DFT results

MoCl2 adsorbed on Mo(110) with an N precoverage of 7.1 nm⁻², slab cell with a surface area of 1.12 nm²
functional: rev-vdW-DF2
remark: the layer rearranges into a higher form than its reference, and a lower one may exist
nearest-neighbor distance from adsorbate Mo to surface Mo: 2.56 Å
d(Cl_ads–Mo_surf), shortest: 2.57 Å
d_max(Mo-Cl) within the adsorbate: 2.63 Å